Computed values

1. bare cubic TaN(100), distorted, surface Ta atom (bonded to 5 N, and to 2 F and W of the adsorbate; level with the adsorbate-free surface's top heavy atom) beside intact adsorbed WF6, coverage 0.65 per nm²: r2SCAN ΔSCF on r2SCAN+rVV10 geometries (remark: its lab check passed, but had no case like this; the thin slab distorts; the surface is metastable, as it has a lower form; a lower magnetic state wasn't used; the slab is probably too thin, so it may be 0.4 eV off; a bond of the surface opens) Ta 4f7/2 relative binding energy (substrate line set to zero) 0.14 eV, initial-state term of ΔE_B(Ta 4f7/2) relative to the substrate line -0.30 eV, final-state contribution to the Ta 4f7/2 core-level shift relative to the substrate peak 0.44 eV
2. clean m-HfO2(-111), Ta atom (in F4Ta; bonded to 4 F, and to 3 O of the surface) of reacted TaF5 (split into F4Ta (on Hf and O) and F (on Hf)), surface coverage 0.76 nm⁻²: HSE06 ΔSCF on r2SCAN+rVV10 geometries (remark: not checked against measurements; other products may be lower; less sure for a transition metal in a compound) Ta 4f7/2 core-level shift with respect to Ta bound to 5 F atoms in gaseous TaF5 -3.52 eV
3. OH-terminated amorphous Ta2O5 (4.7 OH nm⁻²), surface Ta atom (bonded to 6 O; 3.8 Å below the adsorbate-free surface's top heavy atom) beside intact adsorbed HfCl4, surface coverage 0.79 nm⁻²: HSE06 ΔSCF on r2SCAN+rVV10 geometries (remark: its lab check passed, but had no case like this; one small patch, and a learned potential made the glass; the surface is metastable, as it has a lower form; less sure for a transition metal in a compound) Ta 4f7/2 relative binding energy (substrate line set to zero) -0.14 eV
4. NiSi(010) (clean surface, Pnma indexing, b = shortest axis), Ta atom (in F4Ta; bonded to 4 F, and to Si of the surface) of reacted TaF5 (split into F4Ta (on Si) and F (on Si)), surface coverage 0.89 nm⁻²: PBEsol ΔSCF on r2SCAN+rVV10 geometries (remark: not checked against measurements; the thin slab distorts; the surface is metastable, as it has a lower form; other products may be lower; less sure for a transition metal in a compound) Ta 4f7/2 BE shift from Ta with 5 bonded F neighbors in TaF5 vapor (WF of the adsorbate-free surface added) -5.52 eV
5. hydroxylated (0001) surface of hexagonal La2O3 with 10.0 OH groups per nm², Ta atom (in Cl4Ta; bonded to 4 Cl, and to O of the surface) of the adsorbed product of the step O-H* + TaCl5 → O-TaCl4* + HCl, surface coverage 0.83 nm⁻²: HSE06 ΔSCF on r2SCAN+rVV10 geometries (remark: not checked against measurements; one of several forms of this termination; the surface is metastable, as it has a lower form; the product may have lower forms; a little less sure, as it converged slowly; less sure for a transition metal in a compound) Ta 4f7/2 core-level shift with respect to Ta bound to 5 Cl atoms in gaseous TaCl5 -2.73 eV
6. clean m-ZrO2(-111), Ta atom (in C12H29N3Ta; bonded to 3 N, and to O of the surface) of reacted Ta(NtBu)(NEt2)3 (split into C12H29N3Ta (on O and Zr) and C4H10N (on Zr)), surface coverage 0.56 nm⁻²: PBEsol ΔSCF on r2SCAN+rVV10 geometries (remark: not checked against measurements; other products may be lower; less sure for a transition metal in a compound) core-level Ta 4f7/2 binding-energy shift (relative to Ta bonded to 4 N in gaseous Ta(NtBu)(NEt2)3) 1.11 eV
7. hydroxylated α-Al2O3(0001), with 15.3 bridging OH per nm², Ta atom (in a molecule with no bond to the surface; bonded to 5 N) of intact adsorbed Ta(NMe2)5, coverage 0.73 per nm²: r2SCAN ΔSCF on r2SCAN+rVV10 geometries (remark: not checked against measurements; less sure for a transition metal in a compound) ΔBE of Ta 4f7/2 vs. 5-fold N-coordinated Ta in gas-phase Ta(N(CH3)2)5 -0.65 eV, initial-state part of the Ta 4f7/2 shift (relative to Ta bonded to 5 N in gaseous Ta(NMe2)5) -0.04 eV, final-state (screening) part of the Ta 4f7/2 shift (relative to Ta bonded to 5 N in gaseous Ta(NMe2)5) -0.61 eV